First-principles data

Within revPBE, Mn-site Co (Co_Mn) in LiMnO2 (lithium manganese(III) oxide) in P2/c, #13 (1 in 8) (remark: doubtful: it includes the strain energy of another functional's geometry) is found to have a substitution energy E_sub of 2.62 eV.